Simulation summary

HSE06 run on Pb3CdSSe3 (space group Cm) finished: formation energy = -0.59 eV per atom
vdW-DF-cx run on Sr2Cu2ZnO2S2 (space group I4/mmm) finished: formation energy = -1.72 eV per atom